{"formula": "amorphous HfO2 with a surface OH density of 6.7 nm⁻²", "case": "surface Hf atom (bonded to 6 O, and to N of the adsorbate; 3.0 Å below the adsorbate-free surface's top heavy atom) beside intact adsorbed Al(NMe2)3, at a coverage of 0.84/nm²", "xc": "r2SCAN+rVV10", "remark": "one small patch, and a learned potential made the glass; at best metastable, as a reacted form is lower", "length of the shortest hafnium–oxygen bond [Å]": 2.05, "largest bond length d(Hf–O) [Å]": 2.35, "r(Hf_surf–N_ads) [Å]": 2.45}